First-principles data

We ran PET-MAD-S 1.6 (machine-learned potential) on CaZnSi (C2/m, no. 12) and found that its lowest zone-center optical phonon frequency (negative if imaginary) is 95.36 1/cm.

We ran SevenNet-0 (machine-learned potential) on TiZn₂ (P6̄2m, no. 189) and found that its lowest zone-center optical phonon frequency (negative if imaginary) is 52.25 1/cm.

When Ga2Al5As2Sb5 (R3m) (+2.4% uniaxial strain along [0001]) is calculated with DFT (r2SCAN), the lowest zone-center optical phonon frequency (negative if imaginary) is 30.96 1/cm.

When Cs₂HfCl₄Br₂ (C2/m, no. 12) is calculated with vdW-DF3-opt1, the lowest zone-center optical phonon frequency (negative if imaginary) is 41.01 1/cm.

We ran DFT (PBEsol) on Ti₂MoAl (Ama2, no. 40) and found that its lowest zone-center optical phonon frequency (negative if imaginary) is 89.29 1/cm.

When CsRbNa₂Se₂ (P4mm, no. 99) is calculated with DFT (PBEsol), the lowest zone-center optical phonon frequency (negative if imaginary) is 54.33 1/cm, the mean high-frequency relative permittivity is 4.128, the κ_l,avg (300 K) is 0.984 W/m-K, the κ_L perpendicular to c at 300 K is 1.117 W/m-K, the lattice thermal conductivity parallel to c (300 K) is 0.719 W/m-K and the lattice thermal conductivity (κ_xx + κ_yy + κ_zz)/3 at 300 K with one isotope per element is 0.987 W/m-K.

When Mg₂LaZn₂ (I4/mmm, no. 139) (-3% biaxial (110) strain at constant perpendicular cell length) is calculated with hybrid DFT (HSE06), the lowest zone-center optical phonon frequency (negative if imaginary) is 100.6 1/cm.

We ran DFT-LDA on B2AsN (P-4m2) (+1% biaxial strain in the (001) plane) and found that its lowest zone-center optical phonon frequency (negative if imaginary) is 311.9 1/cm.